Calculated properties

When the band of the O-H stretch of weakly hydrogen-bonded OH bonded to Si (one mode per cell) at the reacting site before the step La-O-H* + Hf(NMe2)4 → La-O-Hf(NMe2)3* + HNMe2 (earlier: LaCp3 binds at O-H and loses Cp as CpH, then H2O replaces the grafted group's Cp with OH, releasing CpH (twice)) on alpha-cristobalite SiO2 (101) surface carrying 4.9 × 10¹⁴ single silanols/cm² (lateral cell size 1.6 nm²) is calculated with rev-vdW-DF2 (remark: such values missed their lab check in r2SCAN+rVV10; other bonds also changed, which the equation doesn't show), the harmonic wavenumber is 3629 cm-1.